DFT results

With DD-PBE0 on HSE06 geometries, we obtain for Ti substituting for Al (TiAl) in wurtzite aluminum nitride (charge -1, spin 1, about C3v symmetry, nucleus: N with 3 Al at 1.83 to 1.85 Å and 1 Ti at 2.07 Å, 2.07 Å from the atom with the most spin, mean of 3 alike) an isotropic ¹⁴N hyperfine coupling a of -1.91 MHz, an axial ¹⁴N hyperfine coupling b (A∥ = a + 2b) of 0.50 MHz, a quadrupole coupling eQVzz/h of ¹⁴N of -0.70 MHz and a net spin on the atom (in its Voronoi cell) of 0.045 electrons.
Calculations on the N–H complex (N(O)–Hᵢ) in hexagonal lanthana (charge -1, spin 1/2, on the O site with 6 La at a mean 2.73 Å, about C3v symmetry, nucleus: N with 1 H at 1.05 Å and 6 La at 2.67 to 2.83 Å, part of the defect, 1.05 Å from the atom with the most spin) with DD-PBE0 on HSE06 geometries (remark: this charge is never the stable one) yield an isotropic ¹⁴N hyperfine coupling a of 2.63 MHz, an axial ¹⁴N hyperfine coupling b (A∥ = a + 2b) of 1.93 MHz, a quadrupole coupling eQVzz/h of ¹⁴N of 2.89 MHz and a net spin on the atom (in its Voronoi cell) of 0.051 electrons.
Calculations on N on O's site in ZrSiO4 in I41/amd (charge +2, spin 1/2, about C1 symmetry, nucleus: N with 1 O at 1.40 Å, 1 Si at 1.83 Å and 1 Zr at 2.21 Å, part of the defect and with the most spin) with r²SCAN on HSE06 geometries (remark: a lower, rearranged state exists; in a test radical the isotropic part was over 25% off the all-electron value) yield an isotropic ¹⁴N hyperfine coupling a of 63.7 MHz and an axial ¹⁴N hyperfine coupling b (A∥ = a + 2b) of 42.1 MHz.
Calculations on the Al–F complex (Al(Ga)–Fᵢ) in α-gallium(III) nitride (charge 0, spin 1/2, about Cs symmetry, nucleus: N with 4 Ga at 1.92 to 1.96 Å, 2.79 Å from the atom with the most spin, mean of 2 alike) with DD-PBE0 on HSE06 geometries (remark: this charge is never the stable one) yield an isotropic ¹⁴N hyperfine coupling a of 2.11 MHz, an axial ¹⁴N hyperfine coupling b (A∥ = a + 2b) of 1.20 MHz, a quadrupole coupling eQVzz/h of ¹⁴N of -0.53 MHz and a net spin on the atom (in its Voronoi cell) of 0.017 electrons.
With DFT-HSE06, we obtain for Si substituting for B (SiB) in c-boron nitride (charge 0, spin 1/2, about C3v symmetry, nucleus: N with 4 B at 1.55 to 1.57 Å, 3.94 Å from the atom with the most spin, mean of 3 alike) (remark: this charge is never the stable one; the cell is far too small for this state) an isotropic ¹⁴N hyperfine coupling a of 16.6 MHz, an axial ¹⁴N hyperfine coupling b (A∥ = a + 2b) of 0.01 MHz, a quadrupole coupling eQVzz/h of ¹⁴N of -0.16 MHz, a field-gradient asymmetry η of 0.58, a net spin on the atom (in its Voronoi cell) of 0.005 electrons and a net s spin on the atom (in its PAW sphere) of 0.005 electrons.
Calculations on the Al–Hf complex (AlSi–HfSi) in beta-silicon nitride (charge 0, spin 1/2, about Cs symmetry, nucleus: N with 1 Si at 1.72 Å, 1 Al at 1.86 Å and 1 Hf at 2.02 Å, with the most spin) with DFT-HSE06 yield an isotropic ¹⁴N hyperfine coupling a of 20.0 MHz, an axial ¹⁴N hyperfine coupling b (A∥ = a + 2b) of 33.3 MHz, a quadrupole coupling eQVzz/h of ¹⁴N of 5.02 MHz, a field-gradient asymmetry η of 0.43, a net spin on the atom (in its Voronoi cell) of 0.690 electrons and a net s spin on the atom (in its PAW sphere) of 0.016 electrons.
Calculations on the Ga–N complex (GaHf–NO) in ordered Hf₀.₅Zr₀.₅O₂ in Pc, no. 7 (polar orthorhombic phase, Hf and Zr in alternate (001) planes, charge +1, spin 1/2, on the O site with 2 Hf and 1 Zr at a mean 2.11 Å, about C1 symmetry, nucleus: N with 1 O at 1.38 Å, 1 Ga at 1.92 Å and 1 Zr at 2.40 Å, part of the defect and with the most spin) with DD-PBE0 on HSE06 geometries yield an isotropic ¹⁴N hyperfine coupling a of 33.4 MHz, an axial ¹⁴N hyperfine coupling b (A∥ = a + 2b) of 41.0 MHz, a quadrupole coupling eQVzz/h of ¹⁴N of -5.28 MHz and a net spin on the atom (in its Voronoi cell) of 0.786 electrons.
Calculations on Sc substituting for Si (ScSi) in sinoite (disilicon dinitride oxide) (charge 0, spin 1/2, about C1 symmetry, nucleus: N with 3 Si at 1.72 to 1.73 Å, 2.76 Å from the atom with the most spin) with DFT-HSE06 yield an isotropic ¹⁴N hyperfine coupling a of 1.32 MHz, an axial ¹⁴N hyperfine coupling b (A∥ = a + 2b) of 2.29 MHz, a quadrupole coupling eQVzz/h of ¹⁴N of -1.90 MHz, a field-gradient asymmetry η of 0.11, a net spin on the atom (in its Voronoi cell) of 0.039 electrons and a net s spin on the atom (in its PAW sphere) of 0.001 electrons.
With r²SCAN on HSE06 geometries, we obtain for Be on Si's site next to N on C's site in 4H-SiC in P63mc (4H polytype, charge 0, spin 1/2, on the hexagonal site of C and the hexagonal site of Si, about Cs symmetry, nucleus: N with 3 Si at 1.85 Å and 1 Be at 1.89 Å, part of the defect, 3.25 Å from the atom with the most spin) (remark: in a test radical the isotropic part was over 25% off the all-electron value) an isotropic ¹⁴N hyperfine coupling a of 0.77 MHz and an axial ¹⁴N hyperfine coupling b (A∥ = a + 2b) of 0.59 MHz.
Calculations on Al on Sn's site next to N on O's site in rutile SnO2 in P42/mnm (charge -1, spin 1/2, about C2v symmetry, nucleus: N with 1 Al at 2.03 Å and 2 Sn at 2.11 Å, part of the defect and with the most spin) with DFT-HSE06 yield an isotropic ¹⁴N hyperfine coupling a of 28.4 MHz, an axial ¹⁴N hyperfine coupling b (A∥ = a + 2b) of 41.1 MHz, a quadrupole coupling eQVzz/h of ¹⁴N of 4.33 MHz, a field-gradient asymmetry η of 0.26, a net spin on the atom (in its Voronoi cell) of 0.937 electrons and a net s spin on the atom (in its PAW sphere) of 0.022 electrons.
With DFT-HSE06, we obtain for N on O's site next to N on O's site in monoclinic ZrO2 in P21/c (charge -1, spin 1/2, on the O site with 4 Zr at a mean 2.21 Å and the O site with 4 Zr at a mean 2.21 Å, about Ci symmetry, nucleus: N with 4 Zr at 2.12 to 2.27 Å, part of the defect and with the most spin, mean of 2 alike) (remark: this charge is never the stable one) an isotropic ¹⁴N hyperfine coupling a of 16.8 MHz, an axial ¹⁴N hyperfine coupling b (A∥ = a + 2b) of 20.5 MHz, a quadrupole coupling eQVzz/h of ¹⁴N of 3.68 MHz, a field-gradient asymmetry η of 0.15, a net spin on the atom (in its Voronoi cell) of 0.430 electrons and a net s spin on the atom (in its PAW sphere) of 0.011 electrons.
Calculations on the Al–N complex (AlY–NO) in cubic yttria in Ia3̄, no. 206 (charge 0, spin 1/2, on the Y site with 6 O at a mean 2.28 Å, about C1 symmetry, nucleus: N with 1 Al at 1.95 Å and 3 Y at 2.46 to 2.56 Å, part of the defect and with the most spin) with DD-PBE0 on HSE06 geometries yield an isotropic ¹⁴N hyperfine coupling a of 19.1 MHz, an axial ¹⁴N hyperfine coupling b (A∥ = a + 2b) of 37.0 MHz, a quadrupole coupling eQVzz/h of ¹⁴N of 5.91 MHz and a net spin on the atom (in its Voronoi cell) of 0.878 electrons.
With r²SCAN on HSE06 geometries, we obtain for the N–Sc complex (NO–ScHf) in hafnia in Pca2₁, no. 29 (charge +1, spin 1/2, on the O site with 3 Hf at a mean 2.10 Å, about C1 symmetry, nucleus: N with 1 O at 1.39 Å, 1 Sc at 2.08 Å and 1 Hf at 2.19 Å, part of the defect and with the most spin) (remark: the electron may be partly the host's own; in a test radical the isotropic part was over 25% off the all-electron value) an isotropic ¹⁴N hyperfine coupling a of 54.4 MHz and an axial ¹⁴N hyperfine coupling b (A∥ = a + 2b) of 40.2 MHz.
Calculations on Cl on O's site next to N on O's site in β-Ga2O3 in C2/m (charge +1, spin 1/2, on the O site with 3 Ga at a mean 1.91 Å and the O site with 3 Ga at a mean 1.87 Å, about C1 symmetry, nucleus: N with 3 Ga at 1.89 to 1.93 Å, part of the defect and with the most spin) with r²SCAN on HSE06 geometries (remark: in a test radical the isotropic part was over 25% off the all-electron value) yield an isotropic ¹⁴N hyperfine coupling a of 62.1 MHz and an axial ¹⁴N hyperfine coupling b (A∥ = a + 2b) of 41.2 MHz.
Calculations on the N–H complex (N(O)–Hᵢ) in rock salt magnesia (charge -1, spin 1/2, about Cs symmetry, nucleus: N with 6 Mg at 2.03 to 2.06 Å, part of the defect, 3.43 Å from the atom with the most spin) with DFT-HSE06 (remark: this charge is never the stable one) yield an isotropic ¹⁴N hyperfine coupling a of -0.30 MHz, an axial ¹⁴N hyperfine coupling b (A∥ = a + 2b) of 0.07 MHz, a quadrupole coupling eQVzz/h of ¹⁴N of -0.04 MHz, a net spin on the atom (in its Voronoi cell) of -0.001 electrons and a net p spin on the atom (in its PAW sphere) of -0.001 electrons.